DFT results

Compound, Case, Functional, Remark, C_Q (e²qQ/h) of ¹⁷O [MHz], η (EFG)
amorphous InGaZnO4, "O atom (bonded to 1 In and 2 Zn; 3.48 Å from the defect) at an O vacancy (charge 0; the missing O was bonded to 2 In and 2 Zn; nearest metals In at 1.7 Å, Zn at 1.8 Å, In at 2.4 Å, Ga at 3.0 Å and Zn at 3.5 Å)", r2SCAN, such values missed their lab check; a learned potential made the glass; includes a lasting rearrangement of the glass, 4.42, 0.74